Calculated properties

HISS run on O vacancy plus H close to the interface between orthorhombic-phase HfO₂(100) and amorphous SiO₂, 0.7 Å deep in the o-phase HfO₂, relative to interface 1 (remark: one site in one model; the same calculation in HSE06 missed its lab check) finished: thermodynamic transition level (+1/-1) with respect to the valence band maximum of orthorhombic HfO₂ = 6.29 eV